DFT results

Formula; Case; Theory; Remark; Energy change on moving the solute from a substitutional site in bulk Mo to the segregation site [eV]
Ca at the Σ5 symmetric tilt grain boundary with [001] tilt axis and (210) GB plane in bcc Mo; substitutional solute on the Mo sublattice at the boundary plane, 0.89 nm²/solute; DFT (r2SCAN); this method missed its lab check; -0.56